DFT results

| Crystal | Symmetry | Case | Method | Remark | Energy of CH4's fragments side by side by a learned potential, which relaxed the structures [eV] |
|---|---|---|---|---|---|
| LaIrZn | Pnma | (101) surface | PET-MAD, on structures that it relaxed and DFT didn't | on (101), nearest to Ir and La | -0.46 |